Simulation summary

bare amorphous Al2O3 surface, reaction Al* + SiF4(g) → [1 Si in Al's place, with 1 F adsorbed]* + AlF3(g) at a top Al atom (originally bonded to 3 O), in-plane supercell area: 1.11 nm2 / rev-vdW-DF2//r2SCAN+rVV10 (remark: not checked against measurements; one patch of a glass that a learned potential made) / reaction energy of the conversion: -0.45 eV
bare wurtzite ZnO(10-10), reaction Zn* + AlCl3(g) → [1 Al in Zn's place, with 1 Cl adsorbed]* + ZnCl2(g) at a top Zn atom (originally bonded to 3 O), 1.34 nm² cell / rev-vdW-DF2//r2SCAN+rVV10 (remark: not checked against measurements) / reaction energy of the conversion: -2.37 eV
(110)-oriented rutile TiO2 with a bare surface, reaction Ti* + 2 Al(CH3)3(g) → [2 Al in Ti's place, with 2 CH3 adsorbed]* + Ti(CH3)4(g) at a top Ti atom (originally bonded to 5 O), in-plane supercell area: 1.15 nm2 / ωB97M-V//r2SCAN+rVV10 (remark: not checked against measurements; a state may be metastable; sensitive to the slab's thickness; the new atom lies far from the old one's site) / reaction energy of the conversion: -2.09 eV
bare (111) facet of bixbyite-structured In2O3, reaction In* + AlCl3(g) → [1 Al in In's place]* + InCl3(g) at a top In atom (originally bonded to 5 O), in-plane supercell area: 1.78 nm2 / RPBE//r2SCAN+rVV10 (remark: not checked against measurements) / reaction energy of the conversion: -1.10 eV